Computed values

crystal	symmetry	system	theory	remark	result
AlOCl	P2/c	on the lattice of FeOCl	rev-vdW-DF2	doubtful	hole mass (harmonic mean over directions) 1.940 m_e
CsFeMo2O8	P-3m1	-	SCAN	doubtful	hole mass (harmonic mean over directions) 2.543 m_e
CaCdZn2O4	Amm2	+3% biaxial strain in the (010) plane	vdW-DF-C09	-	hole mass (harmonic mean over directions) 0.528 m_e; energy relative to the unstrained cell 13.82 meV/atom; mean in-plane stress, positive in tension 5.080 GPa
LaInSc2O6	R3	-	PW91	doubtful	hole mass (harmonic mean over directions) 2.959 m_e
Mo4S5Se3	P3m1	-1% biaxial strain in the (0001) plane	GFN1-xTB (tight binding)	doubtful: it relaxed to a cell whose proportions differ from the given one's by over 8%	hole mass (harmonic mean over directions) 1.656 m_e; energy relative to the unstrained cell 2.048 meV/atom; mean in-plane stress, positive in tension -1.790 GPa
ScAlO3	R-3c	at 10 GPa	DFT (r2SCAN)	-	hole mass (harmonic mean over directions) 0.931 m_e
MgHg2ZnS4	P3m1	-	PBE+D3	-	hole mass (harmonic mean over directions) 0.331 m_e
zincblende BP	-	-	PBE+SOC	-	hole mass (harmonic mean over directions) 0.281 m_e
GeSi3	Cm	+1% uniaxial strain along [100]	DFT-LDA	-	hole mass (harmonic mean over directions) 0.182 m_e
Lu2ScAlO6	I4/m	at 4 GPa	DFT (PBE)	doubtful	hole mass (harmonic mean over directions) 1.080 m_e
Pb2BiNbO6	Amm2	-3% biaxial strain in the (010) plane, other dimensions held	DFT (r2SCAN)	-	hole mass (harmonic mean over directions) 0.663 m_e; energy relative to the unstrained cell 14.21 meV/atom; mean in-plane stress, positive in tension -4.797 GPa
CdHgPCl	Pmm2	+1.2% biaxial strain in the (010) plane	DFT (PBE)	doubtful	hole mass (harmonic mean over directions) 0.501 m_e